Calculated properties

monoclinic K$_{2}$Li$_{2}$HfS$_{4}$ (C2/m, #12) by DFT-r2SCAN -> cohesive energy with spin-orbit coupling 4.17 eV/atom
Bi2MgSe4 (Fd-3m) by r2SCAN shifted to the HSE06 gap + spin-orbit coupling -> direct absorption at 589 nm 23 per μm, efficiency of an ideal solar cell 0.5 μm thick by direct absorption 16.3 %
BaAg2AlF8 (P-1) by DFT-r2SCAN -> mean spins with what they induce (Ag) 0.50 μB
rhombohedral K$_{2}$BiInBr$_{6}$ (R3, #146) by DFT-HSE06 -> calculated band gap 2.21 eV
triclinic Tc(HF$_{2}$)F$_{4}$ (P$\bar{1}$, #2) by r2SCAN+rVV10 -> mean Bader charge (Tc) 2.71 e, mean Bader charge (H) 0.75 e, mean Bader charge (F) -0.58 e
cubic Mn$_{5}$GaS$_{8}$ (F$\bar{4}$3m, #216) by DFT-r2SCAN -> absorption of a small sphere in water (400 to 700 nm) 11 μm²/μm³, absorption of a small sphere in water (700 to 1350 nm) 11 μm²/μm³
C4 Mn1 Sc3 (Immm, No. 71) by DFT-r2SCAN -> states at the Fermi level 0.25 per eV per atom
Mg2GaTaN4 (Pmn21) by DFT-r2SCAN -> electron mass (along c) 0.94 m_e, electron mass (along a) 1.0 m_e, electron mass (along b) 3.5 m_e
monoclinic ordered Mg$_{0.5}$Hg$_{0.5}$Cl$_{2}$ (C2/m, #12) by r2SCAN+rVV10 -> energy above hull 31 meV/atom, cohesive energy 2.81 eV/atom, density 4.25 g/cm³, formation energy with spin-orbit coupling -1.500 eV/atom
SrAgScTe3 (Pnma) by r2SCAN+rVV10 -> electron mass (along b) 0.38 m_e, electron mass (along a) 1.3 m_e, electron mass (along c) 5.0 m_e
monoclinic Rb$_{2}$Bi$_{2}$S$_{3}$F$_{2}$ (C2/m, #12) by r2SCAN+rVV10 -> electron mass (along b) 0.15 m_e, electron mass (along a) 0.48 m_e
PdRhTiSe4 (Cm) by DFT-r2SCAN -> mean Bader charge (Pd) 0.21 e, mean Bader charge (Rh) 0.24 e, mean Bader charge (Ti) 1.63 e, mean Bader charge (Se) -0.52 e
t-LiMnO$_{2}$ by DFT-HSE06 -> calculated band gap 3.42 eV
orthorhombic BaLaCuTe$_{2}$Se (Cmcm, #63) by r2SCAN+rVV10 -> field gradient Vzz (Te) 15.4 ×10²¹ V/m², field gradient's asymmetry (Te) 0.32, field gradient Vzz (Se) 13.1 ×10²¹ V/m², field gradient's asymmetry (Se) 0.80
Pd3CuZn2 (Cmmm) by DFT-r2SCAN -> interband ε2 (3 eV) 9.6, interband ε2 (5 eV) 5.9
orthorhombic AuNbS$_{3}$ (Cmcm, #63) by DFT-HSE06 -> calculated band gap 0.25 eV